Sr2CoUO6 (space group P21/c) by r²SCAN+U => K/μ 2.54, longitudinal acoustic velocity 5.32 km/s, shear sound velocity 2.70 km/s, average elastic wave velocity vm 3.03 km/s, characteristic Debye temperature Θ 376 K, κph,min 1.0 W/m·K
Ca2Bi2Se5 (space group P-3m1) by r²SCAN+rVV10 => K/μ 1.59, longitudinal acoustic velocity 3.45 km/s, shear sound velocity 2.02 km/s, average elastic wave velocity vm 2.24 km/s, characteristic Debye temperature Θ 220 K, κph,min 0.45 W/m·K
TaNb₂W₂ (space group Cmcm) by r2SCAN meta-GGA (remark: metallic, and in good metals electrons carry most of the heat) => K/μ 4.04, longitudinal acoustic velocity 4.62 km/s, shear sound velocity 1.99 km/s, average elastic wave velocity vm 2.25 km/s, characteristic Debye temperature Θ 261 K, κph,min 0.72 W/m·K
Ba4CoNbO8 (space group Cmmm) by r²SCAN+U => K/μ 2.06, longitudinal acoustic velocity 5.17 km/s, shear sound velocity 2.81 km/s, average elastic wave velocity vm 3.13 km/s, characteristic Debye temperature Θ 372 K, κph,min 0.95 W/m·K
IrAu₃Zn₄ (space group P4/mmm) by r2SCAN meta-GGA (remark: metallic, and in good metals electrons carry most of the heat) => K/μ 4.15, longitudinal acoustic velocity 3.74 km/s, shear sound velocity 1.60 km/s, average elastic wave velocity vm 1.81 km/s, characteristic Debye temperature Θ 218 K, κph,min 0.63 W/m·K
Sc₄ZrPd₅ (space group P4/mmm) by r2SCAN meta-GGA (remark: metallic, and in good metals electrons carry most of the heat) => K/μ 3.38, longitudinal acoustic velocity 4.85 km/s, shear sound velocity 2.24 km/s, average elastic wave velocity vm 2.52 km/s, characteristic Debye temperature Θ 286 K, κph,min 0.76 W/m·K
DyAu₂In (space group Fm-3m) by r2SCAN meta-GGA (remark: metallic, and in good metals electrons carry most of the heat) => K/μ 4.32, longitudinal acoustic velocity 3.19 km/s, shear sound velocity 1.34 km/s, average elastic wave velocity vm 1.52 km/s, characteristic Debye temperature Θ 164 K, κph,min 0.43 W/m·K
Sc₄P₃ (space group I-43d) by r2SCAN meta-GGA (remark: metallic, and in good metals electrons carry most of the heat) => K/μ 1.97, longitudinal acoustic velocity 6.96 km/s, shear sound velocity 3.83 km/s, average elastic wave velocity vm 4.27 km/s, characteristic Debye temperature Θ 487 K, κph,min 1.2 W/m·K
BaCaGaGeN (space group P21/m) by r2SCAN meta-GGA => K/μ 1.38, longitudinal acoustic velocity 4.31 km/s, shear sound velocity 2.61 km/s, average elastic wave velocity vm 2.89 km/s, characteristic Debye temperature Θ 301 K, κph,min 0.65 W/m·K
NaCaP3O9 (space group P-1) by r2SCAN meta-GGA => K/μ 1.95, longitudinal acoustic velocity 5.93 km/s, shear sound velocity 3.27 km/s, average elastic wave velocity vm 3.65 km/s, characteristic Debye temperature Θ 469 K, κph,min 1.3 W/m·K
MgTi₂Co₂Ir₂Al (space group P-4m2) by r2SCAN meta-GGA (remark: metallic, and in good metals electrons carry most of the heat) => K/μ 2.07, longitudinal acoustic velocity 5.56 km/s, shear sound velocity 3.01 km/s, average elastic wave velocity vm 3.36 km/s, characteristic Debye temperature Θ 418 K, κph,min 1.1 W/m·K
Ag2CrO2 (space group P-3m1) by r²SCAN+U (remark: metallic, and in good metals electrons carry most of the heat) => K/μ 3.35, longitudinal acoustic velocity 5.06 km/s, shear sound velocity 2.34 km/s, average elastic wave velocity vm 2.64 km/s, characteristic Debye temperature Θ 333 K, κph,min 0.98 W/m·K